DFT (r2SCAN) run on rhombohedral V2O3, -2% biaxial strain in the (10-10) plane (remark: doubtful) finished: lowest zone-center optical phonon frequency (negative if imaginary) = 225.2 1/cm
DFT-PBEsol run on NaInTe2 [I-42d, No. 122] finished: lowest zone-center optical phonon frequency (negative if imaginary) = 27.17 1/cm
DFT (r2SCAN) run on InGa5B2Sb8 [R3m], -3% uniaxial strain along [11-20], other dimensions held finished: lowest zone-center optical phonon frequency (negative if imaginary) = 24.17 1/cm
MACE-MPA-0 (machine-learned potential) run on SrAg2Zn [R3m, No. 160] finished: lowest zone-center optical phonon frequency (negative if imaginary) = 51.90 1/cm
DFT-PBEsol run on CsZn4P3 [P4/mmm], -1.2% uniaxial strain along [001] finished: lowest zone-center optical phonon frequency (negative if imaginary) = 50.48 1/cm
DFT-PBEsol run on hexagonal La2O3 [P-3m1, No. 164] finished: lowest zone-center optical phonon frequency (negative if imaginary) = 103.9 1/cm, κl,avg (300 K) = 4.031 W/m-K, basal-plane (⊥ c) lattice thermal conductivity at T = 300 K = 4.114 W/m-K, κL along the c axis at 300 K = 3.867 W/m-K, mean phonon thermal conductivity κph at 300 K, excluding phonon-isotope scattering = 4.032 W/m-K
DFT (r2SCAN) run on PdCu4Sb [F-43m, No. 216], at 8 GPa finished: lowest zone-center optical phonon frequency (negative if imaginary) = 50.72 1/cm
DFT (r2SCAN) run on ordered Ta0.5Nb0.5Cr2 [F-43m, No. 216] finished: lowest zone-center optical phonon frequency (negative if imaginary) = 164.3 1/cm
DFT-PBEsol run on HgZn7Se8 [P3m1] finished: lowest zone-center optical phonon frequency (negative if imaginary) = 19.02 1/cm, κl,avg (300 K) = 2.674 W/m-K, basal-plane (⊥ c) lattice thermal conductivity at T = 300 K = 3.529 W/m-K, mean phonon thermal conductivity κph at 300 K, excluding phonon-isotope scattering = 2.774 W/m-K
DFT (r2SCAN) run on Mo2O3 [R-3c] finished: lowest zone-center optical phonon frequency (negative if imaginary) = 237.0 1/cm
DFT-PBEsol run on ordered SnS0.25Se0.75 [Pmmm, No. 47], on the lattice of Pb4SSe3 finished: lowest zone-center optical phonon frequency (negative if imaginary) = -107.2 1/cm
DFT (r2SCAN) run on Cr4In [I4/m, No. 87] finished: lowest zone-center optical phonon frequency (negative if imaginary) = 174.3 1/cm
PET-OMat-S+D3(BJ) (machine-learned potential) run on RbBaSb [P4/nmm, No. 129] finished: lowest zone-center optical phonon frequency (negative if imaginary) = 44.69 1/cm, κl,avg (300 K) = 1.421 W/m-K, basal-plane (⊥ c) lattice thermal conductivity at T = 300 K = 1.549 W/m-K, κL along the c axis at 300 K = 1.164 W/m-K, mean phonon thermal conductivity κph at 300 K, excluding phonon-isotope scattering = 1.424 W/m-K
DFT-PBEsol run on RbO2Cl [Cmcm], +3.6% shear strain between [001] and [100] finished: lowest zone-center optical phonon frequency (negative if imaginary) = 10.65 1/cm, average electronic part of the relative permittivity = 2.602, n∞ (orientational average) = 1.613
DFT (r2SCAN) run on Ru3Al2Si [P4/mmm] finished: lowest zone-center optical phonon frequency (negative if imaginary) = 106.6 1/cm
r2SCAN+D3(BJ) run on SiP [P-3m1], -0.5% biaxial strain in the (0001) plane finished: lowest zone-center optical phonon frequency (negative if imaginary) = 115.4 1/cm, κl,avg (300 K) = 81.93 W/m-K, basal-plane (⊥ c) lattice thermal conductivity at T = 300 K = 120.3 W/m-K, κL along the c axis at 300 K = 5.232 W/m-K, mean phonon thermal conductivity κph at 300 K, excluding phonon-isotope scattering = 84.21 W/m-K